Simulation summary

r2SCAN+rVV10 run on a free-standing (011) film of 8 cation layers cut from polar orthorhombic (Pca21) Hf0.5Zr0.5O2, polar axis c, Hf and Zr in alternate planes, with 1 × (NH2⁻ added on the positive face and H⁺ added on the negative face) per 37 Å² cell (remark: not checked against measurements) finished: mean cation q_Bader (cation layer 1 from the +P face) = 2.59 e, mean cation q_Bader (cation layer 2 from the +P face) = 2.65 e, mean cation q_Bader (cation layer 3 from the +P face) = 2.66 e, mean cation q_Bader (cation layer 4 from the +P face) = 2.66 e, mean cation q_Bader (cation layer 5 from the +P face) = 2.67 e, mean cation q_Bader (cation layer 6 from the +P face) = 2.67 e
r2SCAN+rVV10 run on a free-standing (101) film of 5 cation layers cut from tetragonal (P42/nmc) ZrO2, indexed on a 3.6 × 3.6 × 5.2 Å cell, 2×1 cell, bare (remark: not checked against measurements) finished: layer-averaged cation Bader charge (cation layer 1 from the surface, mean of top and bottom) = 2.67 e, layer-averaged cation Bader charge (cation layer 2 from the surface, mean of top and bottom) = 2.69 e, layer-averaged cation Bader charge (cation layer 3 from the surface, mean of top and bottom) = 2.69 e
r2SCAN+rVV10 run on free-standing HfO2 slab (parent phase: tetragonal P42/nmc, orientation: (001), cation layers: 3), pristine surface, fixed symmetry, indexed using lattice parameters 3.6, 3.6 and 5.2 Å (remark: not checked against measurements; keeps its phase only while its symmetry is held) finished: layer-averaged cation Bader charge (cation layer 1 from the surface, mean of top and bottom) = 2.58 e, layer-averaged cation Bader charge (cation layer 2 from the surface, mean of top and bottom) = 2.64 e